1. MgMn2O8 (P-3m1): r²SCAN calculated VBM–CBM gap 1.91 eV
2. rhombohedral ordered Cd$_{0.75}$Hg$_{0.25}$S$_{0.5}$Se$_{0.5}$ (R3m, no. 160), sheared by +1.12% between the [0001] and [11-20] axes: r²SCAN min. optical phonon freq. at Γ (imag. as negative) 20.34 cm-1